aqueous [Au(C2H7NO)2(H2O)]³⁺, square planar, singlet, ligand bound by 1 alcohol OH and 2 amine N, protonated at alcohol O and coordinated alcohol O; ligand, in any protonation state: ethanolamine by ωB97M-V/SMD//B3LYP-D4 with no outer waters → lowest Au–N_amine Wiberg bond index 0.50, maximum Au–N_amine Wiberg bond order to the ligand 0.52, Au–ligand alcohol OH Wiberg bond index 0.31, Wiberg bond order between Au and coordinated water 0.34
LaCl3(10-10), reaction La(CH3COO)2* + Cl* + CH3COOH(g) → La(CH3COO)3* + HCl(g) at a top La atom (originally bonded to 8 Cl), 1.96 nm² cell by HSE06-D3(BJ)//r2SCAN+rVV10 (remark: not checked against measurements) → ligand uptake energy (negative = exothermic) 0.03 eV
β-Ga2O3 (space group C2/m), Si on Ga's site next to Zn on Ga's site, in its lowest form at each charge by HSE06 hybrid DFT (remark: not checked against measurements) → (+/0) defect level above the top of the valence band 0.74 eV, rate of change with pressure of E_T − E_V for the (+1/0) level -11 meV/GPa, d[E_C − ε(+1/0)]/dP 57 meV/GPa
amorphous Al2O3/amorphous In3GaZn2O8 heterostructure, O atom (bonded to 1 H at 0.98 Å, 1 Zn at 1.97 Å, 1 Ga at 1.98 Å and 1 In at 2.45 Å; bonded to the added H; 1.6 Å into the amorphous In3GaZn2O8 from the interface) at an In vacancy with added 2 H (charge +1; 1.5 Å into the amorphous In3GaZn2O8 from the interface) in a stack by r2SCAN ΔSCF on HSE06 geometries (remark: atoms' shifts narrowly missed their lab check; one small model of the interface; includes a wider rearrangement of the stack) → O 1s binding energy shift relative to the average inside the defect-free amorphous In3GaZn2O8 1.86 eV
amorphous oxide of In and Ga in the atomic ratio 2:1, In atom (bonded to 5 O at 2.05 to 2.34 Å), undefected host, quenched structure no. 4 by HSE06 on r2SCAN geometries (remark: such values missed their lab check, which had only other elements; a learned potential made the glass) → C_Q(¹¹⁵In) -357 MHz
bare bixbyite Y2O3(111), C atom (in C2H5S; bonded to 2 H, C and S) of reacted EtSH (split into C2H5S (on Y) and H (on O)), coverage 0.52 per nm² by r2SCAN+rVV10 (remark: other products may be lower) → bonded C–H distance 1.09 Å, d_C-C 1.52 Å, bonded C–S distance 1.83 Å, height along the surface normal, measured from the adsorbate-free slab's topmost heavy atom 2.7 Å
C-type Sc2O3, Sc-site Al next to O-site F, energetically preferred configuration in each charge state by HSE06 hybrid DFT (remark: the supercell may bias an open shell's anisotropy; a charge isn't stable at this strain; not checked against measurements) → ΔE_f at +2% biaxial strain in the (001) plane, lowest-energy defect orientation, q = 0 104 meV
pristine RuAl(110), ordered monolayer of the carboxylic acid C5H10O2 (R-COOH → RCOO* + ½ H2, R = butyl) by optB88-vdW on rev-vdW-DF2 geometries (remark: this kind of calculation missed its lab check; r2SCAN+rVV10's magnetism here may be an artefact) → energetically most favorable coverage on a per-molecule basis (out of 3.19, 3.99 and 5.32) 3.19 molecules/nm²
zinc-blende AlP (space group F-43m), Ta on Al's site, neutral, 2 unpaired electrons by PBEsol (partly with r2SCAN force constants) + T-matrix (remark: not checked against measurements; leaves out scattering by the defect's spin or reorientation) → lowest resonant phonon-scattering frequency, sharp or broad, from the scattering phase shifts 2.0 THz
the reaction Ta(N(CH3)2)5(NH3)* → Ta(N(CH3)2)5(NH2)* + H* on N-terminated ε-TaN(10-11) by harmonic transition-state theory on rev-vdW-DF2 (remark: this method missed its lab check on barriers; further bonds break past the saddle) → log10 k_fwd (s⁻¹) at 200 °C 4.5, log10 k_fwd (s⁻¹) at 300 °C 5.9, log10 k_fwd (s⁻¹) at 400 °C 6.9, lg(k_rev/s⁻¹) at 300 °C, site-normalised, unit coverages -10.1
reaction W((CH3)3CN)2(N(CH3)2)2(g) + 12 HCHO(g) → W(s) + 6 C2H2(g) + 12 CO(g) + 21 H2(g) + 2 N2(g) by rev-vdW-DF2 (remark: this method missed its lab check, putting depositions too far uphill) → reaction energy without zero-point or thermal corrections 25.26 eV, free energy change of the reaction at 200 °C, 1 bar of each gas 2.78 eV, free energy change of the reaction at 300 °C, 1 bar of each gas -0.94 eV, free energy change of the reaction at 400 °C, 1 bar of each gas -4.71 eV
amorphous In-Ga-Zn oxide (In:Ga:Zn = 5:1:3), In atom (bonded to 6 O; 3.61 Å from the defect) at interstitial H (charge +1; as a hydroxyl; nearest metals Zn at 2.6 Å, In at 2.6 Å, In at 2.7 Å, In at 2.7 Å and In at 2.8 Å) by HSE06 on r2SCAN geometries (remark: such values missed their lab check, which had only other elements; a learned potential made the glass) → C_Q(¹¹⁵In) 263 MHz